When triclinic Te<sub>3</sub>SeO<sub>8</sub>(001) on a cubic Ge(110) substrate is calculated with r2SCAN+rVV10 with HSE06 band edges, the valence-band offset (film minus the substrate) is -3.22 eV and the conduction-band offset (film minus the substrate) is 0.0270 eV.
When orthorhombic BaGeO<sub>3</sub>(001) on a TiO<sub>2</sub>(101) [I4<sub>1</sub>/amd] substrate is calculated with r2SCAN+rVV10 with HSE06 band edges, the valence-band offset (film minus the substrate) is 0.0520 eV and the conduction-band offset (film minus the substrate) is 1.96 eV.
When cubic BaS(100) on a hexagonal WS<sub>2</sub>(0001) substrate is calculated with r2SCAN+rVV10 with HSE06 band edges, the valence-band offset (film minus the substrate) is 0.0619 eV and the conduction-band offset (film minus the substrate) is 1.62 eV.
We ran r2SCAN+rVV10 with HSE06 band edges on F-43m CdSe(110) on R-3m RbTbSe2(10-14) (remark: 4f levels left out) and found that its valence-band offset (film minus the substrate) is -0.0236 eV and its conduction-band offset (film minus the substrate) is -1.17 eV.